Computed values

low-density amorphous structure of InGaZnO4 at 5.53 grams per cubic centimetre, Zn atom (neighbours O at 1.88, 1.91 and 2.00 Å; nearest metal Zn at 3.10 Å; 2.26 Å from the defect) at an O vacancy (charge +2; the missing O was bonded to 1 Ga and 2 Zn; nearest metals Zn at 2.3 Å, Ga at 2.3 Å, Ga at 3.0 Å, Zn at 3.2 Å and Ga at 3.8 Å) / HSE06 on r2SCAN geometries (remark: such values missed their lab check; a learned potential made the glass; includes a lasting rearrangement of the glass) / C_Q (e²qQ/h) of ⁶⁷Zn 45.4 MHz / electric field gradient asymmetry parameter 0.85
OH-terminated α-cristobalite SiO2(101) with 4.9 single Si-OH groups per nm², band of the bend of OH bonded to Hf and Si (mixed with the Si-O stretch of OH bonded to Si; motion of the slab's own bonds; one mode per cell) at the reacting site after the step O-H* + Hf(OMe)4 → O-Hf(OMe)3* + MeOH, cell area 1.6 nm² / rev-vdW-DF2 (remark: not checked against measurements; the product may have lower forms) / per-cell infrared absorption intensity for light polarized normal to the surface 86 km/mol
monoclinic HfO2 (space group P21/c), Li on Hf's site, charge -3, no free-carrier scattering, 1e20 defects/cm³ / r2SCAN + T-matrix and Boltzmann transport (remark: this method missed its lab check on dopants that give free carriers; the host's anharmonic force constants fit less well than usual; rough, as an atom is too loosely held to be harmonic) / average mass-only phonon-defect scattering rate at 1.5 THz 0.91 ns⁻¹ / average mass-only phonon-defect scattering rate at 2 THz 2.7 ns⁻¹ / average mass-only phonon-defect scattering rate at 3 THz 14 ns⁻¹ / average mass-only phonon-defect scattering rate at 4 THz 39 ns⁻¹ / average mass-only phonon-defect scattering rate at 6 THz 53 ns⁻¹ / average mass-only phonon-defect scattering rate at 8 THz 15 ns⁻¹
an interstitial H2 molecule in amorphous In-Ga-Zn oxide (In:Ga:Zn = 5:1:6), mean over sites beside voids / HISS + transition-state theory with r2SCAN prefactors (remark: a learned potential made the glass; not checked against measurements) / log10 of the lowest-energy-barrier H2 hop rate per second at 100 °C (charge 0) -1.6 / log10 of the lowest-energy-barrier H2 hop rate per second at 250 °C (charge 0) 2.5 / log10 of the lowest-energy-barrier H2 hop rate per second at 400 °C (charge 0) 4.7
bare Ru(0001), reaction HfCp(OMe)3 → C8H13HfO3* + H* (by C-H scission; HfCp(OMe)3 = (cyclopentadienyl)trimethoxohafnium) at a full inhibitor layer of aniline (bound by aniline → C6H6N* + ½ H2; 1.9 per nm²), 1.57 nm² cell, gas at 10 Pa / transition-state theory on r2SCAN+rVV10 (remark: not checked against measurements; assumes that the H is carried off; with estimated vibrations) / log10 of the net rate per site in s⁻¹ at 150 °C, ignoring competing reactions 3.5 / log10 of the net rate per site in s⁻¹ at 250 °C, ignoring competing reactions 1.7 / log10 of the net rate per site in s⁻¹ at 350 °C, ignoring competing reactions 0.5